First-principles data

| Crystal | Space group | System | Functional | Result |
|---|---|---|---|---|
| MnCu | P4/mmm | - | r2SCAN | magnetization M 0.00 μB per atom |
| Co2RuBe3 | C2/m | (101) surface plane | r2SCAN | surface energy σ 2.49 J/m² |
| ordered Cs2Te0.25Se0.75 | Pm-3m | - | r2SCAN | calculated electronic band gap 2.13 eV |
| LaNbO3 | P-3 | - | r2SCAN | calculated electronic band gap 0.00 eV |
| Mo4O11 | Pc | - | r²SCAN+U | calculated electronic band gap 0.39 eV |
| La5Ta2O12 | C2/m | - | HSE06 | calculated electronic band gap 1.67 eV |
| Cr6Se2S7 | Pca21 | - | r²SCAN+rVV10 | modulus of rigidity (G) 62 GPa; Young's modulus 156 GPa |
| NbAs | I41md | - | r2SCAN | E_form -0.79 eV per atom |
| Hf2Mn3Si | P63/mmc | - | r2SCAN | incompressibility 112 GPa |
| Li27Cr4N16 | Cm | - | r2SCAN | mass per unit volume 2.34 g/cm³; cohesive energy E_c 3.54 eV per atom |
| Ta3Mo12Co | Pm-3m | double counting: fixed, bands: r2scan, kelvin: 600 | r²SCAN+DMFT at 600 K with a fixed double counting, paramagnetic | DMFT spectral gap in the paramagnetic state 0.0 eV; DMFT mass renormalization 1.50; Sommerfeld constant per formula unit calculated within DMFT 65.7 mJ/(mol K²); maximum persistent local moment μ_loc (one Cartesian component, paramagnetic DMFT) 0.90 μB; max. local √⟨m_z²⟩ (DMFT) 1.73 μB |
| SrMg2Pt | Cmcm | - | the RPA on formation and cohesion (on r²SCAN's orbitals) | RPA cohesive energy 3.07 eV per atom; ACFDT-RPA formation energy -0.60 eV per atom |
| Sr2ZnCoO4 | P21/c | - | r²SCAN+U | calculated smallest valence-to-conduction band separation at the same k-point 2.61 eV |
| Cu3Be2O5 | P42/mmc | - | r²SCAN+U | largest atom-resolved magnetic moment 0.65 μB; μ_0M_s 0.00 T; E(lowest non-FM order) − E(FM) -16 meV per magnetic atom |
| FeNi2Sn3 | Cmmm | - | r2SCAN | magnetization M 0.00 μB per atom |
| CrNb2O3 | P4/mmm | - | r2SCAN | incompressibility 242 GPa |